Simulation summary

1. rearranged form of amorphous SiO2 with OH, then modified (added HCl: 0.7 per nm²), recoil ejection of H from the surface, kick along the outward normal to the H atom and not to its ligands, which has 1 H-Cl bond to the surface or its ligands and lies 0.71 Å below the highest atom, 1.45 nm² cell at 0 K: r2SCAN molecular dynamics (remark: not checked against measurements; a learned potential made the glass) est. post-escape outward K.E. of H (recoil energy 6.091 eV) 0.06 eV, est. post-escape outward K.E. of H (recoil energy 6.912 eV) 1.25 eV